According to RPBE on r2SCAN+rVV10 geometries, t-HfO2(100) (space group P42/nmc) between N-terminated TiN(111) electrodes in short circuit (thickness 8 cation planes, lattice fixed to that of the polar phase, pseudocubic notation, in-plane fourfold axis along the long axis of the polar phase, rocksalt TiN electrodes matched to the film, abrupt single-domain) (remark: not checked against measurements; an electrode reconstructed; an electrode reconstructed in the reference capacitor) has a relative energy (same capacitor with a polar film = 0) of -7 meV per formula unit and a combined interface and field term in the energy relative to the polar-film capacitor of -0.89 J m⁻².